Calculated properties

formula & theory & remark & ΔH(298 K) of reaction [kJ/mol] \\
\hline
gas-phase reaction MoI4 + SiH4 → MoHI3 + SiH3I & r2SCAN-D4//PBE0-D3(BJ) & not checked against measurements & 63.7 \\